Simulation summary

Within DFT (r2SCAN), NbC (Fm$\bar{3}$m) (under uniaxial tension along [100], all other stress components relaxed) (remark: not checked against measurements; approximate; only a few wavevectors were tested) is found to have a true stress at the onset of the first instability (soft phonon mode) of 24.9 GPa and a nominal tensile strain at the onset of instability of 5.4 %.